Simulation summary

crystal  space group  case  functional  remark  result
bare β-Ga2O3 (010) surface  -  surface Ga atom (bonded to 3 O, and to Cl of the adsorbate; 0.1 Å above the adsorbate-free surface's top heavy atom; one of 2 alike) beside the adsorbed product of the step TiCl4 → TiCl3* + Cl*, adsorption density 0.73 nm⁻²  r2SCAN on r2SCAN+rVV10 geometries  the surface is metastable, as it has a lower form; the product may have lower forms  Bader charge of Ga (ground state) 1.80 e; Bader charge of Ga (with the core hole, counting its charge) 2.16 e; range of the initial-state Ga 2p3/2 shifts over the like atoms (highest less lowest) 0.15 eV
hexagonal niobium disilicide  P6222  V_Nb–P complex, P coordinated by 4 Nb and 9 Si, host Si displaced from the lattice sites  PBEsol on rescaled r2SCAN geometries  not checked against measurements  binding energy of interstitial P to the vacancy (positive if they attract, without zero-point energy) 2.69 eV; binding energy of interstitial P to the vacancy (positive if they attract, with zero-point energy from r2SCAN) 2.71 eV
step SiH2Cl2* → SiHCl2* + H* on Cp-precovered NiSi(111) (Ni/Si termination, 1.9 Cp nm⁻²)  -  supercell area of 1.54 nm²  rev-vdW-DF2  not checked against measurements; an adsorbed state may be short-lived  reaction energy (each species adsorbed separately) -1.36 eV
a-In-Zn-O (cation ratio In:Zn = 1:5)  -  O atom (bonded to 1 In and 3 Zn; 2.13 Å from the defect) at an O vacancy with one H 4.0 Å away (charge -1; as H on metal; the missing O was bonded to 4 Zn; the metals nearest to the vacant site are In at 1.9 Å, Zn at 2.0 Å, Zn at 2.0 Å, Zn at 2.0 Å and In at 3.2 Å)  r2SCAN  such values missed their lab check; a learned potential made the glass; it may ionize in a larger cell; metals trap two of the electrons, and in HSE06 such forms are almost never as stable as charge +1  quadrupole coupling C_Q of ¹⁷O 1.97 MHz; field-gradient asymmetry η 0.86
a-In-Ga-O (cation ratio In:Ga = 1:2)  -  Ga atom (bonded to 4 O at 1.84 to 1.90 Å) (the lower in coupling of 2 such), pristine structure from quench run 4  LAK on r2SCAN geometries  such values missed their lab check; a learned potential made the glass  quadrupole coupling C_Q of ⁷¹Ga -20.0 MHz
product complex of the gas-phase protolysis Ru(dmpd)2 + N2H4 → Ru(NH2NH)(dmpd) + Hdmpd  -  singlet; Hdmpd: 2,4-dimethyl-1,3-pentadiene, dmpd: 2,4-dimethylpentadienyl  r2SCAN-D4//ωB97X-D3(BJ)  not checked against measurements  enthalpy at 298 K relative to the separated reactants 36.7 kJ/mol
added Li atom in a-Ru46W28N26  -  inserted into the largest voids, then relaxed, average over sites  r2SCAN  a learned potential made the glass  Bader charge of Li (at rest) 0.86 e; Bader volume of Li (at rest) 2.9 Å³; magnetic moment of Li (at rest) 0 μB; distance from Li to its nearest atom (at rest) 2.05 Å
hexagonal cobalt  P63/mmc  step running along [-12-10] that results from misorientation towards (0001) on the (10-11) surface, monolayer-high step on the unreconstructed (10-12) vicinal surface, 5.5 Å wide terraces with closely spaced top two planes, edge termination second lowest in PBEsol energy, with 7-fold coordinated Co as its least coordinated atom  r2SCAN+rVV10 on rescaled PBEsol geometries  this method missed its lab check; depends on the convention for the terraces' area, here their perpendicular projection  step formation energy per period 278 meV; step formation energy per length 112.6 meV/Å
Ru(0001), with a quarter layer of O in hcp hollows (2×2)  -  band of the up-and-down vibration of H bonded to three Ru (one mode per cell) at the reacting site after the step RuCp2 → C10H9Ru* + H* (RuCp2 dissociates at a C-H bond of a ring), 1.0 nm² surface cell  PBEsol  not checked against measurements; the product may have lower forms  infrared intensity (per cell, field normal to the surface) 0.0 km/mol
HCOO adlayer on the Rh(100) surface  -  supercell area of 1.16 nm²  RPBE//rev-vdW-DF2  a forced packing, past saturation  mean formation energy per adsorbate (11.2 per nm², against H2O(g), CH4(g) and H2(g)) 3.43 eV; mean formation energy per adsorbate (12.0 per nm², against H2O(g), CH4(g) and H2(g)) 3.75 eV
wurtzite gallium(III) nitride  -  B_Ga–Mn_Ga center, charge +2, spin 1, about Cs symmetry, nucleus: Ga with 4 N at 1.93 to 2.01 Å, 3.18 Å from the atom with the most spin, mean of 2 alike  r2SCAN on HSE06 geometries  -  quadrupole coupling eQVzz/h of ⁶⁹Ga 19.1 MHz; net spin on the atom (in its Voronoi cell) 0.010 electrons
o-hafnia  Pca21  Si_Hf–Ti_Hf center, most stable configuration of each charge state  HSE06  the spin is unsure; not checked against measurements  relaxation volume (charge -2, Fermi level at the valence band top) 3.7 Å³; relaxation volume (charge -2, Fermi level at the conduction band bottom) 0.9 Å³; slope of the formation energy with tensile biaxial strain in the (001) plane (charge -2, Fermi level at the valence band top) -80 meV/%; slope of the formation energy with tensile strain under uniaxial stress along [100] (charge -2, Fermi level at the valence band top) 17 meV/%
a-Ga-Zn-O (cation ratio Ga:Zn = 5:1)  -  O atom (neighbours Ga at 1.84 Å (which has 4 O), Ga at 1.86 Å (4 O), Ga at 2.16 Å (5 O), Zn at 2.29 Å (5 O)), defect-free quenched configuration #2, spectral broadening 1 eV, measured ZnO peak used as the energy calibration standard  r2SCAN with half a core hole  such values missed their lab check; a learned potential made the glass  onset of the O K-edge absorption (where the cross-section reaches 0.25 Mb) 533.03 eV; centroid of the O K-edge absorption (over 528 to 548 eV) 539.01 eV; peak energy of the O K-edge absorption (1st of 2 peaks) 535.8 eV; peak energy of the O K-edge absorption (2nd of 2 peaks) 537.0 eV
Ga dangling bond with N_3 back-bonding and an added O, near the SiO2/Al0.25Ga0.75N interface on the polar faces  -  in Al0.25Ga0.75N, 0.6 Å from the metal-polar Al0.25Ga0.75N(0001)/SiO2 interface (no. 1)  r2SCAN  one site in one model; shallow levels aren't counted; a lower structure may be missing; the passivant also bonds to other atoms; the passivant doesn't stay bonded at the defect; the defect moves or rebonds away from this site  stable charge with the Fermi level at the VBM of Al0.25Ga0.75N 1 e; stable charge with the Fermi level at the CBM of Al0.25Ga0.75N -1 e
reaction SiH3N(CH3)2* → N(CH3)2* + SiH3* on Ni-terminated δ-Ni2Si(100) (axes b < a < c) precovered with 13.4 Si per nm²  -  supercell area of 1.05 nm²  harmonic transition-state theory on optB88-vdW//rev-vdW-DF2  the same calculation in rev-vdW-DF2 missed its lab check on clean surfaces' barriers; the surface itself rearranges; may be too fast, as any rise to the separated fragments isn't counted  log10 of the forward rate constant in s⁻¹ (200 °C) 7.1; log10 of the forward rate constant in s⁻¹ (300 °C) 8.0; log10 of the forward rate constant in s⁻¹ (400 °C) 8.7; log10 of the reaction probability per collision from the gas (300 °C) -2.4
bulk GaSb (F-43m) in which 1.56% of the antimony sites are occupied by tellurium (impurity density 2.7×10²⁰ cm⁻³)  -  without spin-orbit coupling, r2SCAN+rVV10 cell size and shape kept as before doping, periodically spaced neutral dopants  r2SCAN  the same calculation in HSE06 missed its lab check  computed change in the band gap (undoped host with as many electrons in jellium) 0.000 eV
4H-silicon carbide  -  Mg_Si–P_C center, most stable configuration of each charge state  HSE06  the spin is unsure; not checked against measurements  transition level above the valence band top at a hydrostatic volume change of -1.5% (+1/0) 0.514 eV; transition level above the valence band top at a hydrostatic volume change of +1.5% (+1/0) 0.494 eV; transition level above the valence band top at -2% biaxial strain in the (001) plane (+1/0) 0.453 eV; transition level above the valence band top at +2% biaxial strain in the (001) plane (+1/0) 0.412 eV; transition level above the valence band top at -1% strain under uniaxial stress along [100] in the most favourable orientation (+1/0) 0.434 eV; transition level above the valence band top at +1% strain under uniaxial stress along [100] in the most favourable orientation (+1/0) 0.450 eV
TiO2 (anatase, 16 f.u.) with In on 1 of the Ti sites and F on 1 of the O sites  -  lowest-energy arrangement from the search, unstressed, space group Pmm2 (No. 25), ideal-anatase axes a ≤ b, single-domain, T = 0 K, strain held fixed  LDA  the same calculation in r2SCAN+rVV10 missed its lab check  permittivity between fields of ±1 MV/cm (along b) 63.0; polarization induced by 1 MV/cm (along b) 5.49 μC/cm²; energy density stored at 1 MV/cm (along b) 2.61 J/cm³
wurtzite AlN co-doped with Ca (8.33% of cation sites) and Hf (8.33% of cation sites)  -  (0001)-oriented film at +1% epitaxial strain, biaxial, one Al40Ca4Hf4N48 special quasirandom structure, uniform switching through the hexagonal layered (h-BN-type) phase  HSE06 on r2SCAN+rVV10 geometries  -  computed band gap (at the transition state) 2.91 eV
Si2Cl6* → SiCl2SiCl3* + Cl* over Si-terminated tetragonal MoSi2(112) in the presence of 1.8 C6H6 per nm²  -  supercell area of 1.65 nm²  harmonic transition-state theory on r2SCAN+rVV10//rev-vdW-DF2  the same calculation in rev-vdW-DF2 missed its lab check on clean surfaces' barriers; may be too fast, as any rise to the separated fragments isn't counted  log10 of the forward rate constant in s⁻¹ (200 °C) 4.6; log10 of the forward rate constant in s⁻¹ (300 °C) 5.9; log10 of the forward rate constant in s⁻¹ (400 °C) 6.8; log10 of the reaction probability per collision from the gas (300 °C, if the layer doesn't block it) -5.0
cubic ordered Mg0.75Cd0.25Te  P-43m  Li_Cd center, ordered alloy  r2SCAN+rVV10 with HSE06 band edges + a polaron self-interaction correction  this method missed its lab check on levels  zero phonon line (electron capture at charge 0) 2.17 eV; relaxation energy (electron capture at charge 0) 0.56 eV; mean phonon energy (electron capture at charge 0) 23 meV; lower bound on the Huang Rhys factor (electron capture at charge 0) 24.8; classical barrier to nonradiative capture (electron capture at charge 0) 1.15 eV; emission width at 300 K (electron capture at charge 0) 0.41 eV
WCl6 on silicon-terminated tetragonal WSi2(112) with a pre-existing N(CH3)2 coverage of 3.2 per nm²  -  supercell area of 1.24 nm²  r2SCAN+rVV10//rev-vdW-DF2  the same calculation in rev-vdW-DF2 missed its lab check on clean surfaces; it may split as it lands  adsorption energy (negative if bound) -2.64 eV
Si-C bond-breaking step in the wet etch of Si(OSiH3)(OH)2-CH3 (low-k organosilicate glass cluster model) by aqueous F⁻ with NH4⁺  -  extra explicit H2O: 3, etchant: 1 mol/L, preassociated, mechanism: associative  PBE0-D3(BJ)/SMD//B3LYP-D4  this method missed its lab check; the change with temperature is unreliable  log10 of the Eyring rate per bond in s⁻¹ (80 °C, 1 mol/L of preassociated etchant) -13.0
antiferrodistortive STO  -  Hg_Ti center, charge -1, spin 1/2, about C1 symmetry, nucleus: O with 1 Ti at 1.91 Å, 1 Hg at 2.09 Å and 4 Sr at 2.56 to 3.04 Å, 2.09 Å from the atom with the most spin, mean of 2 alike  DD-PBE0 on HSE06 geometries  this charge is never the stable one; some of the distortion may be the host's own  isotropic ¹⁷O hyperfine coupling a -49.6 MHz; axial ¹⁷O hyperfine coupling b (A∥ = a + 2b) -27.8 MHz; quadrupole coupling eQVzz/h of ¹⁷O -6.26 MHz; net spin on the atom (in its Voronoi cell) 0.166 electrons